α-quartz SiO₂, Sn_Si–F_O, net spin 1 μB at charge 0 and 0 μB at charge -1, in a metastable form at charge -1 | DD-r2SCAN (remark: it has rearranged away from the named sites; such values missed their lab check) | vertical emission energy for radiative electron capture at charge state 0 2.74 eV | Franck-Condon photoionization energy for electron release from charge -1 5.54 eV | vertical emission energy for radiative capture of a hole by the defect in charge state -1 5.04 eV | E_opt (vertical), hole photoionization to the valence band from charge 0 7.84 eV
gas-phase oxidative addition Rh(MeCp) + CH4 → RhH(MeCp)(CH3) | transition-state theory with Eckart tunneling on PBE0-D3(BJ)//ωB97X-D3(BJ) (remark: the same calculation in ωB97M-V missed its lab check on rates; needs a change of spin, so may be far slower; may be far slower at low pressure) | common logarithm of the limiting high-pressure second-order rate constant in cm³/(molecule·s) at 100 °C via the singlet pathway -13.8 | common logarithm of the limiting high-pressure second-order rate constant in cm³/(molecule·s) at 200 °C via the singlet pathway -13.7 | common logarithm of the limiting high-pressure second-order rate constant in cm³/(molecule·s) at 300 °C via the singlet pathway -13.6 | common logarithm of the limiting high-pressure second-order rate constant in cm³/(molecule·s) at 400 °C via the singlet pathway -13.5